Simulation summary

| formula | case | method | remark | result |
|---|---|---|---|---|
| hydroxylated monoclinic HfO$_2$ (001) facet with 7.6 μ-OH groups per nm² | C atom (in C3H8HfN; bonded to 3 H and C) of the adsorbed product of the step O-H* + (O)2Hf(NEtMe)2* → (O)3Hf(NEtMe)* + HNEtMe (earlier: Hf(NEtMe)4 binds at O-H and loses NEtMe as HNEtMe, then the grafted group loses NEtMe as HNEtMe to another O-H), θ = 0.95 nm⁻² | PBEsol ΔSCF on r2SCAN+rVV10 geometries | its lab check passed, but had no case like this; the product may have lower forms | C 1s core-level binding energy (CLBE, from the surface's pre-adsorption vacuum level, aligned to one measured peak) 289.97 eV |
| anatase TiO$_2$(001) hydroxylated to 4.7 terminal OH groups/nm² | C atom (in C2H4O; bonded to H, O and C, and to O of the surface) of reacted MeCHO (turned into C2H5O2 (with OH from the slab, on Ti)), θ = 0.78 nm⁻² | HSE06 ΔSCF on r2SCAN+rVV10 geometries | the real surface's full reconstruction is left out; other products may be lower | C 1s core-level binding energy (CLBE, from the surface's pre-adsorption vacuum level, aligned to one measured peak) 293.25 eV |
| clean Mo(110) surface | C atom (in C2H6N; bonded to 3 H and N; one of 4 alike) of the adsorbed product of the step Ti(NMe2)3* → Ti(NMe2)2* + NMe2* (earlier: Ti(NMe2)4 dissociates at its bond to NMe2), θ = 0.89 nm⁻² | PBEsol ΔSCF on r2SCAN+rVV10 geometries | its lab check passed, but had no case like this; the product may have lower forms | C 1s binding energy (referenced to the Fermi level, calibrated to one measured line) 285.41 eV |
| bare monoclinic-phase ZrO$_2$ ($\bar{1}$11) substrate | C atom (in C3H9OSi; bonded to 3 H and Si; one of 3 alike) of reacted SiMe3(OH) (split into C3H9OSi (on Zr) and H (on O)), θ = 0.75 nm⁻² | PBEsol ΔSCF on r2SCAN+rVV10 geometries | its lab check passed, but had no case like this; other products may be lower | C 1s core-level binding energy (CLBE, from the surface's pre-adsorption vacuum level, aligned to one measured peak) 289.22 eV |
| (0001)-oriented α-Al$_2$O$_3$ with its surface hydroxylated to 15.3 bridging OH per nm² | C atom (bonded to H and 2 C; one of 3 alike) of intact adsorbed In(acac)3, θ = 0.73 nm⁻² | r2SCAN ΔSCF on r2SCAN+rVV10 geometries | its lab check passed, but had no case like this | C 1s core-level binding energy (CLBE, from the surface's pre-adsorption vacuum level, aligned to one measured peak) 288.65 eV |
| α-cristobalite SiO2(101) with 4.9 single silanols per nm² | C atom (in C12H14Y; bonded to H, 2 C and Y; one of 8 alike) of the adsorbed product of the step O-H* + Y(MeCp)3 → O-Y(MeCp)2* + MeCpH, coverage 0.61 per nm² | PBEsol ΔSCF on r2SCAN+rVV10 geometries | its lab check passed, but had no case like this; the product may have lower forms | C 1s core-level binding energy (CLBE, from the surface's pre-adsorption vacuum level, aligned to one measured peak) 289.23 eV |
| clean Si$_{0.5}$Ge$_{0.5}$(100)-p(2×2) with buckled dimers | C atom (in C9H17HfN2; bonded to 3 H and N; one of 4 alike) of reacted HfCp(NMe2)3 (split into C9H17HfN2 (on Ge) and C2H6N (on Si)), θ = 0.82 nm⁻² | r2SCAN ΔSCF on r2SCAN+rVV10 geometries | its lab check passed, but had no case like this; one random arrangement of the alloy; other products may be lower | C 1s core-level binding energy (CLBE, from the surface's pre-adsorption vacuum level, aligned to one measured peak) 291.12 eV |
| amorphous Ta2O5 with 4.7 OH per nm² | C atom (in C6H15O3Ti; bonded to 3 H and C; one of 4 alike) of the adsorbed product of the step O-Ti(OiPr)3* + H2O → O-Ti(OH)(OiPr)2* + iPrOH (earlier: Ti(OiPr)4 binds at O-H and loses OiPr as iPrOH), coverage 0.79 per nm² | HSE06 ΔSCF on r2SCAN+rVV10 geometries | its lab check passed, but had no case like this; one small patch, and a learned potential made the glass; the surface is metastable, as it has a lower form; the product may have lower forms | C 1s core-level binding energy (CLBE, from the surface's pre-adsorption vacuum level, aligned to one measured peak) 289.17 eV |
| Si(100)-(2×1) with the dangling bond of every dimer atom saturated by one H | C atom (in a molecule with no bond to the surface; bonded to 3 H and N; one of 10 alike) of intact adsorbed Ta(NMe2)5, θ = 0.85 nm⁻² | r2SCAN ΔSCF on r2SCAN+rVV10 geometries | its lab check passed, but had no case like this | C 1s core-level binding energy (CLBE, from the surface's pre-adsorption vacuum level, aligned to one measured peak) 289.74 eV |
| beta-Si$_3$N$_4$ (0001) (clean surface) | C atom (bonded to H and 2 C, and to Si of the surface) of intact adsorbed RuCp2, θ = 0.67 nm⁻² | r2SCAN ΔSCF on r2SCAN+rVV10 geometries | its lab check passed, but had no case like this; the surface is metastable, as it has a lower form; partly dissociated, with a bond stretched by over 18% | C 1s core-level binding energy (CLBE, from the surface's pre-adsorption vacuum level, aligned to one measured peak) 289.58 eV |
| bare Ir(111) | C atom (in C10H9Co2O4; bonded to 3 H and C; one of 3 alike) of reacted dicobalt hexacarbonyl tert-butylacetylene (split into C10H9Co2O4 (on Ir), 2 × CO (on Ir) and H (on Ir)), coverage 0.63 per nm² | PBEsol ΔSCF on r2SCAN+rVV10 geometries | its lab check passed, but had no case like this; other products may be lower; a charge-transfer final state, so the main line may lie higher | C 1s binding energy (referenced to the Fermi level, calibrated to one measured line) 283.57 eV |